DFT results

Calculations on the band of the bend of OH bonded to Si (mixed with the Si-O stretch of OH bonded to Si; the lower in wavenumber of 2 such; 3 modes per cell) at the reacting site before the step O-H* + Si(nPr)Cl3 → O-SiCl3* + C3H8 on (101) surface of α-cristobalite SiO2 with 4.9 Q³ silanols/nm² (cell covering 1.6 square nanometres) with rev-vdW-DF2 (remark: not checked against measurements) yield an integrated IR absorption intensity per cell, polarised along the surface normal of 190 km/mol.
With r2SCAN+rVV10, we obtain for the band of the Ge-H stretch of GeH bonded to three Si (one mode per cell) at the reacting site after the step AsH3(g) → AsH2* + H* (at neighbouring atoms of two dimers in one row (bare Ge and bare Ge)) on clean Si(001)-2×1 (2.4 nm² cell) (remark: not checked against measurements; this method's intensities are noisy on Si and Ge, and weak ones by twofold or more; the product may have lower forms) an integrated IR absorption intensity per cell, polarised along the surface normal of 10 km/mol.